DFT results

With HSE06, we obtain for NaAgZrS3 (space group P2_1/m) a calculated direct band gap of 2.17 eV and a calculated band gap in the presence of spin-orbit coupling of 2.15 eV.

With r2SCAN, we obtain for VWMo (space group Amm2) a mean Bader charge on vanadium atoms of 0.73 e, a mean Bader charge on tungsten atoms of -0.49 e and a mean Bader charge on molybdenum atoms of -0.24 e.

With r2SCAN, we obtain for BaLaCuO3 (space group Cmcm) a La quadrupolar coupling constant CQ (absolute value) of 104 MHz, a max. NQR freq. (La) of 21.2 MHz, a Vzz at the Cu nucleus of -12.6 ×10²¹ V/m², a copper electric field gradient (EFG) asymmetry parameter of 0.24, a Cu quadrupolar coupling constant CQ (absolute value) of 67.1 MHz and a max. NQR freq. (Cu) of 33.9 MHz.

Calculations on Ba5SbP2 (space group I4/mcm) with r²SCAN+rVV10 yield a DOS at the Fermi level (SOC included) of 0.09 per eV per atom.